Computed values

compound & symmetry & functional & remark & result & lab value \\
\hline
BiO4V & Pnna, No. 52 & r²SCAN & elastically unstable & mass density 6.91 g/cm3 & BiO4V (pucherite, Pbcn): density = 6.63 g/cm³ (calculated from unit cell, X-ray) \\
O2PTi3 & P-3m1, No. 164 & r²SCAN & - & net magnetic moment μ 0.00 Bohr magnetons per atom & - \\